DFT results

With DFT (r2SCAN), we obtain for PuGa4 [Imma] a sizes of spin moments (with spin-orbit coupling, Pu) of 4.76 μB.
Calculations on Sr2YWO6 [C2/m] with r2SCAN+U yield a sizes of spin moments (with spin-orbit coupling, W) of 0.41 μB.
With DFT (r2SCAN), we obtain for filled skutterudite CeRu4Sb12 a sizes of spin moments (with spin-orbit coupling, Ce) of 1.02 μB.
With DFT (r2SCAN), we obtain for ScMgHfZr3 [P2_1/m] a sizes of spin moments (with spin-orbit coupling, Sc) of 0.51 μB and a sizes of spin moments (with spin-orbit coupling, Zr) of 0.10 μB.
Calculations on Cs3Am2Cl8 [P-1] with r2SCAN+rVV10 yield a sizes of spin moments (with spin-orbit coupling, Am) of 5.96 μB and a net spin moment (with spin-orbit coupling) of 12.70 μB per formula unit.
Calculations on CeCrSbO6 [P-31c] with r2SCAN+U yield a sizes of spin moments (with spin-orbit coupling, Cr) of 2.40 μB.
Calculations on MnPd5Pt6 [Immm] with DFT (r2SCAN) yield a sizes of spin moments (with spin-orbit coupling, Mn) of 4.07 μB and a sizes of spin moments (with spin-orbit coupling, Pt) of 0.08 μB.
With DFT (r2SCAN), we obtain for Mn2AuN [P6_3/mmc] a sizes of spin moments (with spin-orbit coupling, Mn) of 3.42 μB.
Calculations on TaNbFe2 [P4/mmm] with DFT (r2SCAN) yield a sizes of spin moments (with spin-orbit coupling, Ta) of 0.35 μB, a sizes of spin moments (with spin-orbit coupling, Nb) of 0.36 μB, a sizes of spin moments (with spin-orbit coupling, Fe) of 1.70 μB and a net spin moment (with spin-orbit coupling) of 2.07 μB per formula unit.
With DFT (r2SCAN), we obtain for K2UZrS4 [P2/m] a sizes of spin moments (with spin-orbit coupling, U) of 2.19 μB.
Calculations on LiMnNp2O8 [Cmmm] with DFT (r2SCAN) yield a sizes of spin moments (with spin-orbit coupling, Mn) of 3.17 μB and a sizes of spin moments (with spin-orbit coupling, Np) of 0.92 μB.
With r2SCAN+rVV10, we obtain for K2MnCr2Te6 [C2/m] a sizes of spin moments (with spin-orbit coupling, Mn) of 3.70 μB, a sizes of spin moments (with spin-orbit coupling, Cr) of 3.16 μB, a sizes of spin moments (with spin-orbit coupling, Te) of 0.15 μB and a net spin moment (with spin-orbit coupling) of 9.12 μB per formula unit.